## Ti₃In intermetallic in Pm3̄m, No. 221, (1 1 1) face, 7.1 Å film
r²SCAN+SOC results
workfunction: 4.28 eV

## MnFe₇ intermetallic in Cmmm, No. 65, (1 0 0) face, 6.9 Å film
HSE12s results
remark: doubtful
workfunction: 3.37 eV

## Ta₂Pt intermetallic in I4/mcm, No. 140, (1 0 1) face, 12.0 Å film
mTASK results
workfunction: 3.96 eV

## CaMg₂Cu₄ intermetallic in I4/mmm, No. 139, (1 0 0) face, 6.6 Å film
LDA results
workfunction: 4.36 eV

## ScCoGe in P-62m, (10-10) surface, 16.5 Å film
HSE06 results
workfunction: 3.52 eV

## lanthanum scandium carbide (LaScC) in Pmmn, No. 59, (0 1 0) face, 18.3 Å film
r²SCAN+SOC results
workfunction: 2.66 eV

## Sr2HfBiO6 in P21/c, (010) surface, 6.0 Å film
PBEsol results
remark: doubtful: a missing or small moment may come from starting with too little spin, or none
workfunction: 4.97 eV

## Pd2B in Pnnm, (110) surface, 6.9 Å film
r2SCAN results
workfunction: 4.35 eV

## IrPt₂ intermetallic in P3̄m1, No. 164, (101̄0) face, 21.5 Å film
MS0 results
workfunction: 5.62 eV

## hafnium iridium silicide (Hf₂IrSi₂) in P4/mbm, No. 127, (1 0 0) face, 6.2 Å film
PBEsol results
workfunction: 4.16 eV

## RuRh₂Co₂Al₅ intermetallic in Cm, No. 8, (0 1 0) face, 6.2 Å film
HSE06 results
workfunction: 4.69 eV

## SnGeTe₃ in P3̄1m, No. 162, free-standing 2D crystal, 2 layers
HSE06 results
workfunction: 5.03 eV

## ordered Ga₀.₅Al₀.₅As₀.₂₅Sb₀.₇₅(0 1 0) surface in Cm, No. 8, 6.4 Å film
PBEsol results
remark: doubtful
workfunction: 4.89 eV

## MgSc₃In intermetallic in Cmcm, No. 63, (0 1 0) face, 10.3 Å film
BEEF-vdW results
workfunction: 3.34 eV

## NiAs-type AlP(101̄0) surface, 15.5 Å film
HSE12 results
workfunction: 6.18 eV

## CaLa₂Ir intermetallic in R3̄m, No. 166, (112̄0) face, 4.1 Å film
HSE06 results
workfunction: 2.76 eV